Compound, Symmetry, System, Theory, Δz above the unrelaxed top layer of the terrace [Å], Closest Pb-Cu contact [Å]
copper (Cu), "Fm-3m, No. 225", "Pb impurity on the (111) surface, surface: unreconstructed (557), step type: A, terrace width: 12.4 Å, step length per Pb: 7.6 Å, substitution site: mid-terrace Cu (top layer)", PBEsol, 0.83, 2.70